1. rhodium (111) surface with adsorbed O from an O2 exposure of 30 × 10⁻⁶ Torr·s at 600 K: the mean of r²SCAN and BEEF-vdW adsorption energy of the last O atoms -1.39 eV, mean O adsorption energy -1.70 eV